We ran RPBE on rescaled PBEsol geometries on the [11-2]-oriented open step on the titanium-terminated (111) face of TiN (space group Fm-3m) (unreconstructed, one layer high, from the vicinal (243) surface with terraces 8.9 Å wide, second lowest-energy edge termination in PBEsol at midway chemical potentials, whose least coordinated atom is Ti with 2 neighbours, stoichiometric) (remark: such dipoles came out smaller than the few measured ones) and found that its step dipole moment per period (positive if it lowers the work function) is 1.035 D. We ran GGA-PBEsol on the surface step with line direction [-12-10] on the (10-10) plane of Co (space group P6<sub>3</sub>/mmc) (unreconstructed, terrace ending in a close pair of planes, one layer high, from the vicinal (40-41) surface with terraces 15.8 Å wide, lowest-energy edge termination in PBEsol, whose least coordinated atom is Co with 8 neighbours) (remark: such dipoles came out smaller than the few measured ones) and found that its step dipole moment per period (positive if it lowers the work function) is -0.022 D. We ran r2SCAN+rVV10 on rescaled PBEsol geometries on the loosely packed step along the [11-2] direction on the (111) facet of Pt (space group Fm-3m) (unreconstructed, one layer high, from the vicinal (243) surface with terraces 8.3 Å wide) (remark: such dipoles came out smaller than the few measured ones) and found that its step dipole moment per period (positive if it lowers the work function) is 0.266 D. When the step along [0-11] (that of faces tilted towards (100)) on the (211) surface of W (space group Im-3m) (unreconstructed, one layer high, from the vicinal (12 5 5) surface with terraces 15.5 Å wide) is calculated with LDA on rescaled PBEsol geometries (remark: such dipoles came out smaller than the few measured ones), the step dipole moment per period (positive if it lowers the work function) is 0.199 D.